LDA predicts that the (11-20) δ1-MoN surface (7.2 Å film) has an average DOS within approximately ±0.2 eV of the Fermi level of 0.692 states/eV per atom.
PBEsol predicts that a sheet of HfTe2 in P-3m1 (1 layer) has an average DOS within approximately ±0.2 eV of the Fermi level of 0.254 states/eV per atom.
PBE predicts that NbRuO₄ in Cmmm, #65 has an average DOS within approximately ±0.2 eV of the Fermi level of 0.664 states/eV per atom.
PBEsol gives the (11-20) surface of ScP in P63/mmc (9.2 Å film) an average DOS within approximately ±0.2 eV of the Fermi level of 0.288 states/eV per atom.
LDA gives the (110) AuPd surface in Pm-3m, #221 (9.1 Å film) (remark: doubtful) an average DOS within approximately ±0.2 eV of the Fermi level of 0.770 states/eV per atom.
PBEsol predicts that a (111)-cut slab of Au (about 9 Å thick) (remark: doubtful) has an average DOS within approximately ±0.2 eV of the Fermi level of 0.397 states/eV per atom.
PBE gives the (100) surface of HfNi2Si2 in I4/mmm (5.6 Å film) an average DOS within approximately ±0.2 eV of the Fermi level of 0.750 states/eV per atom.
LDA predicts that the (010) AlCrB₃ surface in Cm, #8 (5.9 Å film) (remark: doubtful) has an average DOS within approximately ±0.2 eV of the Fermi level of 0.464 states/eV per atom.
PW91 predicts that the (311) surface of Rh in Fm-3m (17.1 Å film) has an average DOS within approximately ±0.2 eV of the Fermi level of 1.462 states/eV per atom.
PBE+D3 predicts that Sn₂SiGe₃ in P3m1, #156 (remark: doubtful) has an average DOS within approximately ±0.2 eV of the Fermi level of 0.048 states/eV per atom.
optB86b-vdW predicts that ordered NiGe₀.₅Si₀.₅ in P2₁/m, #11 has an average DOS within approximately ±0.2 eV of the Fermi level of 0.286 states/eV per atom.
PBEsol predicts that the (001) surface of Pd4Se in P-421c (8.5 Å film) has an average DOS within approximately ±0.2 eV of the Fermi level of 0.727 states/eV per atom.
PBEsol gives Ga₂TaScAs₂ in F222, #22 an average DOS within approximately ±0.2 eV of the Fermi level of 0.398 states/eV per atom.
rev-vdW-DF2 predicts that the (001) surface of epsilon-FeSi in P213 (8.9 Å film) (remark: doubtful: the average over energy may be far from the value at the Fermi level itself, and can even change the other way) has an average DOS within approximately ±0.2 eV of the Fermi level of 1.286 states/eV per atom.
r²SCAN gives Mo₂N in R-3m, #166 an average DOS within approximately ±0.2 eV of the Fermi level of 0.548 states/eV per atom and a mean carrier speed at the Fermi energy of 4.048 10⁵ m/s.
BLYP predicts that the (001) surface of rock-salt HfN in Fm-3m (13.5 Å film) has an average DOS within approximately ±0.2 eV of the Fermi level of 0.271 states/eV per atom.
PBE+rVV10L predicts that the (010) orthorhombic PtSi surface in Pnma, #62 (7.2 Å film) has an average DOS within approximately ±0.2 eV of the Fermi level of 0.375 states/eV per atom.
LDA gives the (100) NiCoSi₂ surface in P2₁, #4 (8.8 Å film) an average DOS within approximately ±0.2 eV of the Fermi level of 0.560 states/eV per atom.
BLYP predicts that Ti₄C₃N in R-3m, #166 has an average DOS within approximately ±0.2 eV of the Fermi level of 0.208 states/eV per atom.
PBEsol predicts that the (110) ZrTiCN surface in P4/mmm, #123 (9.0 Å film) has an average DOS within approximately ±0.2 eV of the Fermi level of 0.264 states/eV per atom.
r²SCAN predicts that MoFeSi₂ in P2₁, #4 has an average DOS within approximately ±0.2 eV of the Fermi level of 0.552 states/eV per atom, a spin polarization near the Fermi level of -35.16 % and a maximum spin magnetic moment on a single atom of 1.822 μB.
r2SCAN+D3(BJ) predicts that the (100) surface of SnSi4CGe4 in Imm2 (5.7 Å film) has an average DOS within approximately ±0.2 eV of the Fermi level of 0.301 states/eV per atom.
PBEsol gives the (010) ordered Hf₀.₈Zr₀.₂N surface in Immm, #71 (9.1 Å film) an average DOS within approximately ±0.2 eV of the Fermi level of 0.397 states/eV per atom.
PBE gives the (100) RuO₂ surface in P4₂/mnm, #136 (6.7 Å film) an average DOS within approximately ±0.2 eV of the Fermi level of 0.736 states/eV per atom.
PBE gives the (001) PdSi surface in P4/nmm, #129 (15.1 Å film) (remark: doubtful) an average DOS within approximately ±0.2 eV of the Fermi level of 0.221 states/eV per atom.
PBEsol predicts that a (110) film of Sc2PtZn (about 9 Å thick, with Ta for the outermost Sc) has an average DOS within approximately ±0.2 eV of the Fermi level of 0.820 states/eV per atom.
r²SCAN predicts that TiHf₂CN₂ in Imm2, #44 has an average DOS within approximately ±0.2 eV of the Fermi level of 0.312 states/eV per atom.
PBE gives the (100) surface of Sr2CuO3 in Immm (7.1 Å film) an average DOS within approximately ±0.2 eV of the Fermi level of 0.254 states/eV per atom.
PBEsol gives the (100) CoRhV₂Ge₂ surface in Pmn2₁, #31 (3.7 Å film) an average DOS within approximately ±0.2 eV of the Fermi level of 1.210 states/eV per atom.
PBEsol predicts that the (11-20) CSi₃ surface in P3m1, #156 (6.8 Å film) has an average DOS within approximately ±0.2 eV of the Fermi level of 0.251 states/eV per atom.
PBE gives B32 ZnLi an average DOS within approximately ±0.2 eV of the Fermi level of 0.316 states/eV per atom and a mean carrier speed at the Fermi energy of 9.954 10⁵ m/s.
PBE predicts that the (100) MnCoAs₂ surface in Pmn2₁, #31 (5.2 Å film) has an average DOS within approximately ±0.2 eV of the Fermi level of 0.673 states/eV per atom, a spin polarization near the Fermi level of -0.12 % and a maximum spin magnetic moment on a single atom of 3.119 μB.